Calculated properties

Within r2SCAN, an O atom (bonded to 2 In and 1 Zn; 3.81 Å from the defect) at interstitial H (charge +1; as a hydroxyl; nearest metals In at 2.4 Å, In at 2.6 Å, Zn at 2.8 Å, Zn at 2.8 Å and Ga at 2.8 Å) in amorphous InGaZnO4 (cooled at 270 K/ps) (remark: not checked against measurements; a learned potential made the glass; without the cell's charged background, about 0.2 eV higher per unit of positive charge; with the core hole its sign may differ) is found to have an initial-state contribution to the O 1s binding energy shift from the average over O atoms in the defect-free film of -0.41 eV and an O 1s binding energy shift without final-state effects, relative to the same atom in the absence of the defect of 0.09 eV.
An O atom (neighbours Zn at 2.05 Å (which has 5 O), In at 2.11 Å (4 O), In at 2.28 Å (6 O), In at 2.32 Å (4 O); 2.62 Å from the defect) at an O vacancy holding two H (charge 0; as two H on metals; the missing O was bonded to 4 In; nearest metals In at 2.1 Å, In at 2.2 Å, In at 2.2 Å, In at 2.3 Å and Zn at 3.5 Å) in amorphous ternary oxide containing indium and zinc in a mole ratio of 1 to 1 was studied in r2SCAN (remark: not checked against measurements; a learned potential made the glass; with the core hole its sign may differ), where its initial-state contribution to the O 1s binding energy shift from the average over O atoms in the defect-free film equals 0.14 eV and its O 1s binding energy shift without final-state effects, relative to the same atom in the absence of the defect equals 0.19 eV.